Within PET-MAD-S 1.6 (machine-learned potential), Ti4TaPd3 (P4/mmm) is found to have a minimum optical phonon frequency ω_min at the Γ point (imaginary modes negative) of 55.81 cm^-1.